Calculated properties

r2SCAN predicts that a free-standing (111) nanofilm (thickness 1.24 nm) of NiSi₂ in #225 (12 atomic layers, Si termination top and bottom, bulk-truncated d_12(Si–Ni) = 0.78 Å, ordered Cl adatoms (8 nm⁻²) on the top face only) (remark: this method missed its lab check on elements' work functions) has an average work function of the top and bottom surfaces of 5.08 eV. rev-vdW-DF2 predicts that NH₂ adlayer on the Al/Co-terminated CoAl(110) surface (slab cell with a surface area of 0.91 nm²) (remark: the surface itself rearranges; at best metastable in rev-vdW-DF2) has a work function of the adsorbate-covered surface at 14.3 per nm² of 3.17 eV, an average net Bader charge on each adsorbate at 14.3 nm^-2 of -0.68 e, a work function of the adsorbate-covered surface at 15.4 per nm² of 2.93 eV and an average net Bader charge on each adsorbate at 15.4 nm^-2 of -0.65 e. rev-vdW-DF2 predicts that NH₃ adlayer on the Si/Ti-terminated Ti₅Si₃(0001) surface (slab cell with a surface area of 1.44 nm²) (remark: a forced packing, past saturation; the program warned about an electronic state) has a work function of the adsorbate-covered surface at 6.9 per nm² of 2.24 eV and an average net Bader charge on each adsorbate at 6.9 nm^-2 of -0.10 e. RPBE on rescaled r2SCAN geometries predicts that an isolated [100] nanowire with a diameter of 1.35 nm, made of CuAl₂ in #140 (wire stoichiometry Al₄₀Cu₂₀, 60 atoms in the 1D unit cell) (remark: this method missed its lab check on elements' work functions; partly reconstructed from the ideal cut) has a work function Φ of 4.23 eV. RPBE on rescaled r2SCAN geometries gives a free-standing (110) nanofilm (thickness 0.64 nm) of IrAl in #221 (3 layers of atoms, upper face decorated with ordered oxygen adatoms at an areal density of 7.9 nm⁻²) (remark: this method missed its lab check on elements' work functions) an average work function of the top and bottom surfaces of 5.31 eV. rev-vdW-DF2 gives adsorbed AlCl on the (111) surface of nickel (slab cell with a surface area of 0.85 nm²) (remark: a forced packing, past saturation) a work function of the adsorbate-covered surface at 11.8 per nm² of 5.23 eV and an average net Bader charge on each adsorbate at 11.8 nm^-2 of 0.94 e. RPBE on rescaled r2SCAN geometries gives a free-standing (100) nanofilm (thickness 2.99 nm) of Al in #225 (15-layer slab) (remark: this method missed its lab check on elements' work functions) a work function Φ of 4.19 eV. PBEsol on rescaled r2SCAN geometries gives a free-standing (0001) nanofilm (thickness 2.35 nm) of Ru in #194 (11-layer slab) (remark: this method missed its lab check on elements' work functions) a work function Φ of 5.13 eV. rev-vdW-DF2 gives one Ru atom on free-standing monolayer 1H-TaS2 with O in place of one S of the upper face (where it lands from above, in a periodic sheet of 48 atoms) a work function of the face carrying the atom of 5.80 eV. rev-vdW-DF2 gives an adlayer of Me-amd on Al-terminated RuAl(100) (1.61 nm² cell, Me-amd: N,N'-dimethylacetamidinate) (remark: at best metastable in rev-vdW-DF2; a forced packing, past saturation) a work function of the adsorbate-covered surface at 5.0 per nm² of 3.18 eV and an average net Bader charge on each adsorbate at 5.0 nm^-2 of -0.92 e. PBEsol predicts that a free-standing (110) nanofilm (thickness 0.49 nm) of Co in #225 (4-layer slab) (remark: this method missed its lab check on elements' work functions) has a work function Φ of 4.49 eV. PBEsol on rescaled r2SCAN geometries predicts that a free-standing (110) nanofilm (thickness 0.7 nm) of Ta in #229 (3-layer slab) (remark: this method missed its lab check on elements' work functions) has a work function Φ of 4.87 eV. r2SCAN+rVV10 predicts that pseudomorphic Mo/TiC(100) with a clean substrate surface (2 ML film) has a Φ of 4.13 eV, a shortest distance between the first layer and substrate C atoms of 2.08 angstrom, a QTAIM (Bader) charge per atom of the first layer of 0.31 e, a layer-resolved Hirshfeld spin moment per atom of the top layer, absolute value of 0.00 Bohr magnetons and a top-layer d-band centroid relative to the Fermi energy of 0.20 eV. r2SCAN+rVV10 predicts that pseudomorphic Re on W(110) (2 monolayers) has a Φ of 4.89 eV, a shortest distance between the first layer and substrate W atoms of 2.70 angstrom, a QTAIM (Bader) charge per atom of the first layer of -0.08 e, a layer-resolved Hirshfeld spin moment per atom of the top layer, absolute value of 0.00 Bohr magnetons and a top-layer d-band centroid relative to the Fermi energy of -0.65 eV. r2SCAN predicts that a free-standing (100) nanofilm (thickness 1.12 nm) of PtSi in #62 (slab of 16 atomic layers cleaved to leave Si 0.96 Å above the underlying Pt plane on each face) (remark: this method missed its lab check on elements' work functions) has a work function Φ of 5.01 eV. rev-vdW-DF2 gives atomic Ta adlayer on Si-terminated TaSi₂(10-12) (slab cell with a surface area of 1.53 nm²) a work function of the adsorbate-covered surface at 0.7 per nm² of 4.57 eV and an average net Bader charge on each adsorbate at 0.7 nm^-2 of 0.60 e. r2SCAN+rVV10 gives a pseudomorphic Co overlayer on bare θ-TaN(0001)-Ta (2 ML film) (remark: the slab's magnetism may be an artefact) a Φ of 4.12 eV, a shortest distance between the first layer and substrate Ta atoms of 2.66 angstrom, a QTAIM (Bader) charge per atom of the first layer of -0.33 e, a layer-resolved Hirshfeld spin moment per atom of the top layer, absolute value of 2.07 Bohr magnetons and a top-layer d-band centroid relative to the Fermi energy of -1.73 eV. rev-vdW-DF2 gives Cp-covered Ir(211) (slab cell with a surface area of 1.82 nm²) a work function of the adsorbate-covered surface at 3.8 per nm² of 3.99 eV and an average net Bader charge on each adsorbate at 3.8 nm^-2 of -0.28 e. RPBE on rescaled r2SCAN geometries gives a free-standing (11-20) nanofilm (thickness 0.73 nm) of WC in #187 (5-layer slab) (remark: this method missed its lab check on elements' work functions) a work function Φ of 4.52 eV. RPBE on rescaled r2SCAN geometries predicts that a free-standing 1.82 nm thick (110) film of WSi2 in I4/mmm (8 atomic layers) (remark: this method missed its lab check on elements' work functions) has a work function Φ of 4.14 eV. r2SCAN+rVV10 gives pseudomorphic Al/TaC(100) with a clean substrate surface (1 ML) a Φ of 4.47 eV, a shortest distance between the first layer and substrate C atoms of 2.07 angstrom, a QTAIM (Bader) charge per atom of the first layer of 0.59 e and a layer-resolved Hirshfeld spin moment per atom of the top layer, absolute value of 0.00 Bohr magnetons. rev-vdW-DF2 gives the OH adlayer on the Ni/Si-terminated NiSi(010) surface (b < a < c) (slab cell with a surface area of 1.16 nm²) (remark: the surface itself rearranges; may be far too high, as forms that rebuild the surface were set aside) a work function of the adsorbate-covered surface at 13.9 per nm² of 3.80 eV and an average net Bader charge on each adsorbate at 13.9 nm^-2 of -0.78 e. rev-vdW-DF2 predicts that an adlayer of iPr-amd on Cu(111) (1.41 nm² cell, iPr-amd: N,N'-diisopropylacetamidinate) has a work function of the adsorbate-covered surface at 0.7 per nm² of 4.15 eV, an average net Bader charge on each adsorbate at 0.7 nm^-2 of -0.44 e, a work function of the adsorbate-covered surface at 1.4 per nm² of 3.68 eV, an average net Bader charge on each adsorbate at 1.4 nm^-2 of -0.48 e, a work function of the adsorbate-covered surface at 2.1 per nm² of 3.30 eV and an average net Bader charge on each adsorbate at 2.1 nm^-2 of -0.51 e. r2SCAN predicts that a free-standing (10-10) nanofilm (thickness 0.35 nm) of VSi₂ in #180 (atomic layers: 5, termination: Si on both faces, as-cut spacing to next Si layer: 0.64 Å) (remark: this method missed its lab check on elements' work functions; magnetic here, unlike the bulk, perhaps spuriously) has a work function Φ of 4.68 eV. rev-vdW-DF2 gives adsorbed PF₃ on the (211) surface of rhodium (slab cell with a surface area of 1.07 nm²) a work function of the adsorbate-covered surface at 0.9 per nm² of 5.42 eV, an average net Bader charge on each adsorbate at 0.9 nm^-2 of 0.04 e, a work function of the adsorbate-covered surface at 1.9 per nm² of 5.60 eV, an average net Bader charge on each adsorbate at 1.9 nm^-2 of 0.05 e, a work function of the adsorbate-covered surface at 2.8 per nm² of 5.72 eV and an average net Bader charge on each adsorbate at 2.8 nm^-2 of 0.07 e. RPBE on rescaled r2SCAN geometries predicts that an isolated [100] nanowire with a diameter of 0.95 nm, made of IrSi in #62 (wire stoichiometry Ir₁₄Si₁₄, 28 atoms in the 1D unit cell) (remark: this method missed its lab check on elements' work functions) has a work function Φ of 4.83 eV. rev-vdW-DF2 predicts that EtCp-covered CoSi(100) with Co/Si termination (slab cell with a surface area of 1.17 nm²) has a work function of the adsorbate-covered surface at 3.4 per nm² of 4.15 eV, an average net Bader charge on each adsorbate at 3.4 nm^-2 of -0.49 e, a work function of the adsorbate-covered surface at 4.3 per nm² of 3.93 eV, an average net Bader charge on each adsorbate at 4.3 nm^-2 of -0.52 e, a work function of the adsorbate-covered surface at 5.1 per nm² of 3.81 eV and an average net Bader charge on each adsorbate at 5.1 nm^-2 of -0.43 e. rev-vdW-DF2 gives the Si-terminated (210) surface of HfSi (indexed with b < c < a) with a layer of adsorbed Cl atoms (slab cell with a surface area of 1.07 nm²) a work function of the adsorbate-covered surface at 0.9 per nm² of 4.91 eV, an average net Bader charge on each adsorbate at 0.9 nm^-2 of -0.62 e, a work function of the adsorbate-covered surface at 3.7 per nm² of 5.96 eV, an average net Bader charge on each adsorbate at 3.7 nm^-2 of -0.58 e, a work function of the adsorbate-covered surface at 5.6 per nm² of 5.82 eV and an average net Bader charge on each adsorbate at 5.6 nm^-2 of -0.61 e. rev-vdW-DF2 gives Mo/N-terminated β-Mo₂N(001) with an adsorbed layer of OH (slab cell with a surface area of 1.08 nm²) a work function of the adsorbate-covered surface at 7.4 per nm² of 4.65 eV, an average net Bader charge on each adsorbate at 7.4 nm^-2 of -0.55 e, a work function of the adsorbate-covered surface at 9.3 per nm² of 5.03 eV, an average net Bader charge on each adsorbate at 9.3 nm^-2 of -0.53 e, a work function of the adsorbate-covered surface at 11.1 per nm² of 5.38 eV and an average net Bader charge on each adsorbate at 11.1 nm^-2 of -0.51 e. r2SCAN+rVV10 predicts that a single Ag adatom on freestanding graphene with a trivacancy (V3) (relaxed adsorbed position, 69 atoms per periodic cell of the sheet) has a work function of the face carrying the atom of 4.59 eV. RPBE on rescaled PBEsol geometries predicts that a free-standing (111) nanofilm (thickness 0.23 nm) of Pt in #225 (1 ML thick) (remark: this method missed its lab check on elements' work functions) has a work function Φ of 6.47 eV. r2SCAN+rVV10 gives Cs single atom on freestanding graphene with a V_6 hole (one C6 ring removed) edged by 6 substitutional N atoms (relaxed adsorbed position, 66 atoms per periodic cell of the sheet) a work function of the face carrying the atom of 3.55 eV.